Calculated properties

## SrAlGe in P63/mmc
r2SCAN results
D_calc: 4.07 g/cm^3
decomposition energy ΔEd (compound minus competing phases): -5 meV/atom
cohesive energy (E_coh): 3.65 eV per atom
D(EF): 0.44 per eV per atom

## BaS3Ta in P6_3/mmc
vdW-DF3-opt2 results
D_calc: 6.02 g/cm^3
decomposition energy ΔEd (compound minus competing phases): -13 meV/atom
D(EF): 0.26 per eV per atom
expt.: density = 5.8 g/cm³ (hexagonal, BaVS3 type)

## AsLiSb2 in P4/mmm
r²SCAN+rVV10 results
D_calc: 5.86 g/cm^3
decomposition energy ΔEd (compound minus competing phases): 228 meV/atom
cohesive energy (E_coh): 2.62 eV per atom
D(EF): 0.39 per eV per atom

## rocksalt NTi
r²SCAN+rVV10 results
D_calc: 5.45 g/cm^3
cohesive energy (E_coh): 6.88 eV per atom
D(EF): 0.40 per eV per atom
expt.: density = 5.43 g/cm³ (theoretical (fully dense) value), cohesive energy = 6.7 eV per atom (rock-salt)

## Li3MgO5Ta in Cm
r2SCAN results
D_calc: 5.44 g/cm^3
decomposition energy ΔEd (compound minus competing phases): 14 meV/atom
cohesive energy (E_coh): 5.61 eV per atom

## BKLi2O3 in Amm2
PBEsol results
D_calc: 1.81 g/cm^3
expt.: BKLi2O3 (Pnma): density = 2.2 g/cm³ (single crystal, directly measured density)

## BiCl6CuNa2 in R3
r²SCAN+rVV10 results
D_calc: 3.50 g/cm^3
decomposition energy ΔEd (compound minus competing phases): 21 meV/atom
cohesive energy (E_coh): 3.14 eV per atom

## Be3Pd in Pm-3n
r2SCAN results
D_calc: 5.51 g/cm^3
decomposition energy ΔEd (compound minus competing phases): 195 meV/atom
D(EF): 0.30 per eV per atom

## LiNbN2 in Pnma
r2SCAN results
D_calc: 4.50 g/cm^3
decomposition energy ΔEd (compound minus competing phases): -47 meV/atom
cohesive energy (E_coh): 5.54 eV per atom

## TiSiS in P4/nmm
r2SCAN results
D_calc: 4.02 g/cm^3
decomposition energy ΔEd (compound minus competing phases): 40 meV/atom
cohesive energy (E_coh): 5.17 eV per atom
D(EF): 0.22 per eV per atom

## GaGeSn8 in I-4
r2SCAN results
D_calc: 7.05 g/cm^3
decomposition energy ΔEd (compound minus competing phases): 164 meV/atom
cohesive energy (E_coh): 3.12 eV per atom
D(EF): 0.43 per eV per atom

## ErSc3O6 in I212121, no spin
r2SCAN results
D_calc: 5.30 g/cm^3

## KCu4Se3 in P4/mmm
r2SCAN results
D_calc: 5.67 g/cm^3
decomposition energy ΔEd (compound minus competing phases): 13 meV/atom
cohesive energy (E_coh): 3.45 eV per atom
D(EF): 0.37 per eV per atom

## CaPb3Te4 in Pm-3m
r2SCAN results
D_calc: 7.07 g/cm^3
decomposition energy ΔEd (compound minus competing phases): 5 meV/atom
cohesive energy (E_coh): 3.30 eV per atom

## wurtzite-stannite CdCu2Se4Si
r²SCAN+rVV10 results
D_calc: 5.48 g/cm^3
decomposition energy ΔEd (compound minus competing phases): -1 meV/atom
cohesive energy (E_coh): 3.61 eV per atom

## B2MgNSc in R3m
r2SCAN results
D_calc: 3.36 g/cm^3
decomposition energy ΔEd (compound minus competing phases): 122 meV/atom
cohesive energy (E_coh): 5.48 eV per atom
D(EF): 0.15 per eV per atom

## BaHNa2Sb in P4/mmm
r²SCAN+rVV10 results
D_calc: 3.85 g/cm^3
decomposition energy ΔEd (compound minus competing phases): 77 meV/atom
cohesive energy (E_coh): 2.61 eV per atom

## F24In9Ta4 in P-3, NM calculation
r²SCAN+rVV10 results
D_calc: 5.37 g/cm^3
cohesive energy (E_coh): 4.78 eV per atom
D(EF): 0.085 per eV per atom

## PbZn2PI3 in Amm2
r²SCAN+rVV10 results
D_calc: 5.23 g/cm^3
decomposition energy ΔEd (compound minus competing phases): 123 meV/atom
cohesive energy (E_coh): 2.49 eV per atom

## KBa2NH2 in P-3m1
r²SCAN+rVV10 results
D_calc: 3.94 g/cm^3
cohesive energy (E_coh): 3.05 eV per atom

## HISSn in C2/m
optB86b-vdW results
D_calc: 4.62 g/cm^3
decomposition energy ΔEd (compound minus competing phases): 26 meV/atom

## chalcopyrite As2MgSi in I-42d
r2SCAN results
D_calc: 3.59 g/cm^3
decomposition energy ΔEd (compound minus competing phases): -21 meV/atom
cohesive energy (E_coh): 3.45 eV per atom

## Ti2H3 in P42/mcm
r2SCAN results
D_calc: 3.97 g/cm^3
decomposition energy ΔEd (compound minus competing phases): 5 meV/atom
cohesive energy (E_coh): 3.76 eV per atom
D(EF): 0.26 per eV per atom

## TaAu2 in P6/mmm
r2SCAN results
D_calc: 18.61 g/cm^3
decomposition energy ΔEd (compound minus competing phases): 49 meV/atom
cohesive energy (E_coh): 4.94 eV per atom
D(EF): 0.27 per eV per atom

## La3Y2N in P63/mmc
r2SCAN results
D_calc: 5.92 g/cm^3
cohesive energy (E_coh): 4.70 eV per atom

## Ge2Ta in I4/mmm
r²SCAN+rVV10 results
D_calc: 11.32 g/cm^3
decomposition energy ΔEd (compound minus competing phases): 51 meV/atom
cohesive energy (E_coh): 5.67 eV per atom
D(EF): 0.25 per eV per atom
expt.: Ge2Ta (CrSi2 type, P6222): density = 11.392 g/cm³ (X-ray density)

## CsF5I2Zr in P2/m
r²SCAN+rVV10 results
D_calc: 3.99 g/cm^3
cohesive energy (E_coh): 4.46 eV per atom

## Zr2SiAsTe2 in P-4m2
r²SCAN+rVV10 results
D_calc: 6.42 g/cm^3
decomposition energy ΔEd (compound minus competing phases): 14 meV/atom
cohesive energy (E_coh): 5.12 eV per atom
D(EF): 0.23 per eV per atom

## Sb2TeSe2 in R-3m
r²SCAN+D4 results
D_calc: 6.02 g/cm^3
decomposition energy ΔEd (compound minus competing phases): 50 meV/atom

## Ga2Pt2Sn in P-3m1
PBEsol results
D_calc: 11.67 g/cm^3
D(EF): 0.37 per eV per atom

## As2CdLi4 in R3m
r²SCAN+rVV10 results
D_calc: 4.11 g/cm^3
cohesive energy (E_coh): 2.70 eV per atom

## Cl2O4Zn in C2
r2SCAN results
D_calc: 3.33 g/cm^3
decomposition energy ΔEd (compound minus competing phases): 356 meV/atom
cohesive energy (E_coh): 2.46 eV per atom